Computed values

monoclinic ZrIn<sub>3</sub>Cl<sub>7</sub> (space group Cm, #8); HSE06; calculated E<sub>g</sub>^dir 2.57 eV; calculated electronic band gap E<sub>g</sub> with SOC included 2.52 eV
triclinic C<sub>22</sub>H<sub>29</sub>BO<sub>4</sub> (space group P1, #1); r2SCAN+rVV10; calculated E<sub>g</sub>^dir 3.37 eV